{"compound": "monoclinic RbYHf2O6", "space_group": "P21/c", "method": "HSE06 hybrid DFT", "calculated band gap [eV]": 5.70}